AlMoNbO<sub>7</sub> (Cm, No. 8), non-spin-polarized by r2SCAN+rVV10 -> mass density 4.36 g/cm³, cohesive energy per atom 6.25 eV/atom
AlFeNiTi (F-43m, No. 216) by DFT (r2SCAN) -> mass density 6.29 g/cm³, ΔE vs. competing phases -4 meV atom⁻¹, cohesive energy per atom 4.88 eV/atom, total DOS at the Fermi energy 0.41 per eV per atom